| Crystal | System | Method | Remark | Result |
|---|---|---|---|---|
| C at the Ir/TiN coincidence phase boundary with (111) planes facing each other and N-terminated TiN | 1.02 nm² of interface per solute atom, surface cell ratio 16:13, relative rotation 13.9°, residual TiN strain 0.8% / 0.8% | r2SCAN | this method missed its lab check; an idealized interface, with no sites tried inside the TiN | Rice-Wang change in the work of separation per solute atom (negative if embrittling) (solute on the Ir fracture surface) -0.52 eV; change in the work of separation per area (solute on the Ir fracture surface) -0.08 J/m² |
| Pt at the Cu/TaN coincidence phase boundary, (111) plane of Cu against the Ta-terminated (0001) plane of WC-type TaN | 0.66 nm² of interface per solute atom, surface cell ratio 4:3, relative rotation 30°, residual TaN strain -0.6% / -0.6% | PBEsol | the same calculation in r2SCAN missed its lab check; an idealized interface, with no sites tried inside the TaN; the conductor would break within itself first | Rice-Wang change in the work of separation per solute atom (negative if embrittling) (solute on the Cu fracture surface) 0.31 eV |
| Zn at the Mo/TaN coincidence phase boundary, (110) plane of Mo against the Ta-terminated (0001) plane of WC-type TaN | 1.05 nm² of interface per solute atom, surface cell ratio 15:14, relative rotation 0.4°, residual TaN strain 1.4% / -0.7% | PBEsol | the same calculation in r2SCAN missed its lab check; an idealized interface, with no sites tried inside the TaN | Rice-Wang change in the work of separation per solute atom (negative if embrittling) (solute on the Mo fracture surface) -0.76 eV |
| Ge at the fcc Rh Σ5 (310)[001] symmetric tilt GB | area per solute atom of 0.91 nm² | RPBE | only its sign in r2SCAN was checked against measurements | Rice-Wang change in the work of separation per solute atom (negative if embrittling) (solute at its most stable site on either fracture surface) -0.84 eV |
| substitutional As on a Si site at the metastable C54 TiSi2(001)/N-terminated wurtzite AlN(000-1) coincidence interface | a single solute atom per 0.79 nm², 4:9 in-plane cell ratio, misoriented by 0.1°, AlN strained 2.5%/1.9%, shortest axis taken as a and longest as c | RPBE | the same calculation in r2SCAN missed its lab check; an idealized interface, with no sites tried inside the AlN; the clean interface may be only metastable; a lower, rearranged form isn't counted; may depend strongly on the coverage; the conductor would break within itself first; the fracture surfaces are metastable | Rice-Wang change in the work of separation per solute atom (negative if embrittling) (solute on the TiSi2 fracture surface) -0.70 eV |
| interstitial Cu at the Σ5 (310)[001] symmetric tilt grain boundary in rock-salt TiN | one solute atom per 0.57 nm² | PBEsol | not checked against measurements | Rice-Wang change in the work of separation per solute atom (negative if embrittling) (solute at its most stable site on either fracture surface) -0.76 eV |
| Br-doped Σ5 (310)[001] symmetric tilt grain boundary of bcc Mo | area per solute atom of 0.78 nm² | r2SCAN | only its sign was checked against measurements | Rice-Wang change in the work of separation per solute atom (negative if embrittling) (solute left where the cleavage finds it) -4.83 eV; change in the work of separation per area (solute left where the cleavage finds it) -0.99 J/m² |
| Cu impurity at a Σ19 [1-10](331) symmetric tilt GB in fcc Al | area per solute atom of 0.87 nm² | RPBE | only its sign in r2SCAN was checked against measurements | Rice-Wang change in the work of separation per solute atom (negative if embrittling) (solute left where the cleavage finds it) 0.38 eV |
| substitutional Cl_Si at the coincidence-site interface of C54-structure TiSi2(001) with bcc-Ta(110) | one solute atom every 1.18 nm², tantalum strained 1.6% and 0.2% to fit a 6:15 ratio of surface cells at 10.7° rotation, in the setting with a shortest and c longest | r2SCAN | this method missed its lab check; an idealized interface, with no sites tried inside the Ta; the conductor would break within itself first | Rice-Wang change in the work of separation per solute atom (negative if embrittling) (solute on the TiSi2 fracture surface) -2.46 eV; change in the work of separation per area (solute on the TiSi2 fracture surface) -0.33 J/m² |
| interstitial B at the coincidence interface of Al3Sc(111) with Si-terminated 3C-SiC(111) | 1.16 nm² of interface per solute atom, surface cell ratio 4:13, relative rotation 13.9°, residual SiC strain 4.1% / 4.1% | PBEsol | the same calculation in r2SCAN missed its lab check; an idealized interface, with no sites tried inside the SiC; the conductor would break within itself first | Rice-Wang change in the work of separation per solute atom (negative if embrittling) (solute on the Al3Sc fracture surface) 0.10 eV |
| Mn atom replacing Si at the coincident-lattice interface between tetragonal MoSi2(110) and the Si-terminated (111) face of 3C-SiC | 0.71 nm² of interface per solute atom, surface cell ratio 4:9, relative rotation 0.1°, residual SiC strain -2% / -2.3% | PBEsol | the same calculation in r2SCAN missed its lab check; an idealized interface, with no sites tried inside the SiC; includes a transfer of charge that parted faces wouldn't have | Rice-Wang change in the work of separation per solute atom (negative if embrittling) (solute on the SiC fracture surface) 1.02 eV |
| Sb substituting for Si at the coincidence interface of C54 TiSi2(001) with Ti-terminated TiN(111) | a single solute atom per 1.38 nm², 7:19 in-plane cell ratio, misoriented by 4.2°, TiN strained -3.1%/-3.6%, shortest axis taken as a and longest as c | RPBE | the same calculation in r2SCAN missed its lab check; an idealized interface, with no sites tried inside the TiN; the host has moments that may be an artifact; the interface was relaxed in a higher electronic state; the conductor would break within itself first | Rice-Wang change in the work of separation per solute atom (negative if embrittling) (solute on the TiSi2 fracture surface) -1.02 eV |
| substitutional Mn on Si sites at the WSi2(110)/TiN(111) interface (tetragonal WSi2, Ti-terminated TiN) | 0.71 nm² of interface per solute atom, surface cell ratio 4:9, relative rotation 0.2°, residual TiN strain 1.2% / 0.4% | r2SCAN | this method missed its lab check; an idealized interface, with no sites tried inside the TiN; the conductor would break within itself first | Rice-Wang change in the work of separation per solute atom (negative if embrittling) (solute on the TiN fracture surface) 0.98 eV; change in the work of separation per area (solute on the TiN fracture surface) 0.22 J/m² |
| Al impurity at the Σ9 (114)[1-10] symmetric tilt grain boundary in body-centered cubic W | area per solute atom of 0.85 nm² | r2SCAN | only its sign was checked against measurements | Rice-Wang change in the work of separation per solute atom (negative if embrittling) (solute at its most stable site on either fracture surface) -1.33 eV; change in the work of separation per area (solute at its most stable site on either fracture surface) -0.25 J/m² |
| CuAl2 (θ phase) (211) twin boundary with W on Cu sites | area per solute atom of 0.74 nm² | RPBE | not checked against measurements; may depend strongly on the coverage | Rice-Wang change in the work of separation per solute atom (negative if embrittling) (solute at its most stable site on either fracture surface) 0.05 eV |
| As substituting for Si at the coincidence interface of Si-terminated NiSi2(111) with O-terminated α-quartz SiO2(0001) | one solute atom per 0.88 nm², matched at 7:4 surface cells, rotated by 19.1°, SiO2 strained by 2.4% and 2.4% | PBEsol | the same calculation in r2SCAN missed its lab check; an idealized interface, with no sites tried inside the SiO2; the partner has distorted; the conductor would break within itself first; the bare oxygen-rich face may have a lower form | Rice-Wang change in the work of separation per solute atom (negative if embrittling) (solute on the NiSi2 fracture surface) -0.68 eV |
| interstitial N at the (011) twin boundary in MnP-type NiSi | one solute atom per 0.66 nm² | r2SCAN | not checked against measurements | Rice-Wang change in the work of separation per solute atom (negative if embrittling) (solute at its most stable site on either fracture surface) -1.45 eV; change in the work of separation per area (solute at its most stable site on either fracture surface) -0.35 J/m² |
| Al substituting for Co at the coincidence interface of B20 CoSi(001) with Ti-terminated TiN(111) | 1.15 nm² of interface per solute atom, surface cell ratio 6:15, relative rotation 0°, residual TiN strain 1.5% / -2.4% | r2SCAN | this method missed its lab check; an idealized interface, with no sites tried inside the TiN; r2SCAN probably overstates its magnetism; the host has moments that may be an artifact; the interface was relaxed in a higher electronic state; the conductor would break within itself first | Rice-Wang change in the work of separation per solute atom (negative if embrittling) (solute on the CoSi fracture surface) -0.04 eV; change in the work of separation per area (solute on the CoSi fracture surface) -0.01 J/m² |
| Cr at the coincidence interface of Ru(0001) with Ta-terminated WC-type TaN(0001) | one solute atom per 1.01 nm², matched at 16:13 surface cells, rotated by 13.9°, TaN strained by 2.2% and 2.2% | PBEsol | the same calculation in r2SCAN missed its lab check; an idealized interface, with no sites tried inside the TaN; the conductor would break within itself first | Rice-Wang change in the work of separation per solute atom (negative if embrittling) (solute on the Ru fracture surface) -0.36 eV |
| Ta substituting for Cu at the coincidence interface of Al-terminated θ-CuAl2(001) with O-terminated α-quartz SiO2(0001) | 1.08 nm² of interface per solute atom, surface cell ratio 3:5, relative rotation 15°, residual SiO2 strain 3.5% / -0.4% | r2SCAN | this method missed its lab check; an idealized interface, with no sites tried inside the SiO2; the partner has distorted; may depend strongly on the coverage; the conductor would break within itself first; the fracture surfaces are metastable; the bare oxygen-rich face may have a lower form | Rice-Wang change in the work of separation per solute atom (negative if embrittling) (solute on the CuAl2 fracture surface) 0.33 eV; change in the work of separation per area (solute on the CuAl2 fracture surface) 0.05 J/m² |
| Ge at the Rh/TiN coincidence phase boundary with (111) planes facing each other and N-terminated TiN | 1.00 nm² of interface per solute atom, surface cell ratio 16:13, relative rotation 13.9°, residual TiN strain -0.4% / -0.4% | r2SCAN | this method missed its lab check; an idealized interface, with no sites tried inside the TiN; the host has moments that may be an artifact | Rice-Wang change in the work of separation per solute atom (negative if embrittling) (solute on the TiN fracture surface) -0.36 eV; change in the work of separation per area (solute on the TiN fracture surface) -0.06 J/m² |
| Cr at the (20-21)[1-210] symmetric tilt grain boundary in hcp Ru | one solute atom per 0.72 nm² | PBEsol | only its sign in r2SCAN was checked against measurements | Rice-Wang change in the work of separation per solute atom (negative if embrittling) (solute at its most stable site on either fracture surface) 0.01 eV |
| Mn at the coincidence interface of Rh(111) with Ti(0001) | one solute atom per 1.00 nm², matched at 16:13 surface cells, rotated by 13.9°, Ti strained by 1.6% and 1.6% | PBEsol | the same calculation in r2SCAN missed its lab check; an idealized interface, with no sites tried inside the Ti; the conductor would break within itself first | Rice-Wang change in the work of separation per solute atom (negative if embrittling) (solute on the Ti fracture surface) 1.45 eV |
| Sn in the Σ5 (001) twist grain boundary of FCC Ir | area per solute atom of 0.74 nm² | PBEsol | only its sign in r2SCAN was checked against measurements | Rice-Wang change in the work of separation per solute atom (negative if embrittling) (solute at its most stable site on either fracture surface) -2.05 eV |
| Zn at the Σ9 (114)[1-10] symmetric tilt grain boundary in fcc Cu | one solute atom per 1.08 nm² | PBEsol | only its sign in r2SCAN was checked against measurements | Rice-Wang change in the work of separation per solute atom (negative if embrittling) (solute left where the cleavage finds it) -0.14 eV |
| tetragonal MoSi2(110) ∥ wurtzite AlN(000-1) (N-terminated) coincidence interface with B on an Si site | 0.71 nm² of interface per solute atom, surface cell ratio 4:9, relative rotation 0.1°, residual AlN strain -2.8% / -3.1% | PBEsol | the same calculation in r2SCAN missed its lab check; an idealized interface, with no sites tried inside the AlN; the fracture surfaces are metastable; the conductor would break within itself first; includes a transfer of charge that parted faces wouldn't have | Rice-Wang change in the work of separation per solute atom (negative if embrittling) (solute on the AlN fracture surface) -5.40 eV |
| Cu substituting for Co at the coincidence interface of B20 CoSi(001) with Ta-terminated WC-type TaN(0001) | one solute atom per 1.54 nm², matched at 8:21 surface cells, rotated by 0°, TaN strained by -0.5% and -1.5% | PBEsol | the same calculation in r2SCAN missed its lab check; an idealized interface, with no sites tried inside the TaN; the interface was relaxed in a higher electronic state; the conductor would break within itself first | Rice-Wang change in the work of separation per solute atom (negative if embrittling) (solute on the CoSi fracture surface) -0.54 eV |
| Al-site Co at the coincidence interface of RhAl(110) on O-terminated α-quartz SiO2(0001) | 1.25 nm² of interface per solute atom, surface cell ratio 10:6, relative rotation 0°, residual SiO2 strain 0.9% / -1.1% | PBEsol | the same calculation in r2SCAN missed its lab check; an idealized interface, with no sites tried inside the SiO2; the partner has distorted; the conductor would break within itself first; the fracture surfaces are metastable; the bare oxygen-rich face may have a lower form | Rice-Wang change in the work of separation per solute atom (negative if embrittling) (solute on the RhAl fracture surface) -0.56 eV |
| interstitial C at the (112)[1-10] symmetric tilt grain boundary in C11b WSi2 | one solute atom per 0.82 nm² | r2SCAN | not checked against measurements | Rice-Wang change in the work of separation per solute atom (negative if embrittling) (solute at its most stable site on either fracture surface) -1.39 eV; change in the work of separation per area (solute at its most stable site on either fracture surface) -0.27 J/m² |
| Ni at the Rh/TaN coincidence phase boundary, (111) plane of Rh against the N-terminated (0001) plane of WC-type TaN | 1.00 nm² of interface per solute atom, surface cell ratio 16:13, relative rotation 13.9°, residual TaN strain 1.5% / 1.5% | r2SCAN | this method missed its lab check; an idealized interface, with no sites tried inside the TaN; the host has moments that may be an artifact; the fracture surfaces are metastable | Rice-Wang change in the work of separation per solute atom (negative if embrittling) (solute on the TaN fracture surface) 0.36 eV; change in the work of separation per area (solute on the TaN fracture surface) 0.06 J/m² |
| Ru substituting for Al at the coincidence interface of Al-terminated θ-CuAl2(001) with Ti(0001) | 1.08 nm² of interface per solute atom, supercell with 3:15 surface cells, rotation angle 15°, in-plane strains in Ti of 0.1% and -3.6% | r2SCAN | this method missed its lab check; an idealized interface, with no sites tried inside the Ti; the partner has distorted; the host has moments that may be an artifact; the interface was relaxed in a higher electronic state; the conductor would break within itself first; the fracture surfaces are metastable | Rice-Wang change in the work of separation per solute atom (negative if embrittling) (solute on the CuAl2 fracture surface) 0.85 eV; change in the work of separation per area (solute on the CuAl2 fracture surface) 0.13 J/m² |
| As substituting for Si at the coincidence interface of Pnma NiSi(010) with Ta-terminated WC-type TaN(0001) | one solute atom per 1.42 nm², matched at 5:19 surface cells, rotated by 7.4°, TaN strained by 3.5% and -3% | r2SCAN | this method missed its lab check; an idealized interface, with no sites tried inside the TaN; the host has moments that may be an artifact; the conductor would break within itself first | Rice-Wang change in the work of separation per solute atom (negative if embrittling) (solute on the TaN fracture surface) -2.53 eV; change in the work of separation per area (solute on the TaN fracture surface) -0.28 J/m² |